Calculated properties

amorphous indium-zinc oxide (1:3 In:Zn), O atom (bonded to 1 In and 3 Zn; 2.66 Å from the defect) at an O vacancy (charge +2; the missing O was bonded to 1 In and 3 Zn; nearest metals Zn at 1.7 Å, In at 2.0 Å, Zn at 2.6 Å, Zn at 3.1 Å and Zn at 3.2 Å); HSE06 on r²SCAN geometries (remark: such values missed their lab check; a learned potential made the glass); ¹⁷O quadrupolar coupling constant C_Q 2.25 MHz
amorphous 2:2:1 indium-gallium-zinc oxide, O atom (bonded to 1 In and 2 Ga at 1.86 to 2.11 Å), quenched, defect-free, sample ID 5; DFT-r2SCAN (remark: such values missed their lab check; a learned potential made the glass); ¹⁷O quadrupolar coupling constant C_Q 4.33 MHz; η (EFG) 0.45
amorphous gallium-zinc oxide (1:2 Ga:Zn), O atom (bonded to 2 Ga and 1 Zn; 2.76 Å from the defect) at interstitial H (charge -1; as H on metal; nearest metals Zn at 1.7 Å, Zn at 1.7 Å, Zn at 2.6 Å, Ga at 2.6 Å and Zn at 3.4 Å); LAK on r²SCAN geometries (remark: such values missed their lab check; a learned potential made the glass; usually not the lowest form at this charge); ¹⁷O quadrupolar coupling constant C_Q 5.31 MHz
amorphous 1:1:4 indium-gallium-zinc oxide, O atom (bonded to 1 In, 1 Ga and 2 Zn; to 1 In, 1 Ga and 1 Zn without the defect; 2.76 Å from the defect) at interstitial H (charge -1; as H on metal; nearest metals Zn at 1.7 Å, In at 2.0 Å, Zn at 2.4 Å, Zn at 3.1 Å and Ga at 3.3 Å); DFT-r2SCAN (remark: such values missed their lab check; a learned potential made the glass; usually not the lowest form at this charge); ¹⁷O quadrupolar coupling constant C_Q 4.17 MHz; η (EFG) 0.75